First-principles data

We ran r2SCAN on the 24 Zn atoms in low-density a-InGaZnO₄ (ρ = 4.75 g/cm³) (quenched, defect-free, sample ID 2) (remark: not checked against measurements; a learned potential made the glass) and found that its mean Zn 1s core-level binding-energy shift in the initial-state approximation for the 4 sites bonded to 3 O, with respect to the mean of all Zn sites is 0.64 eV and its mean Zn 1s core-level binding-energy shift in the initial-state approximation for the 18 sites bonded to 4 O, with respect to the mean of all Zn sites is -0.10 eV.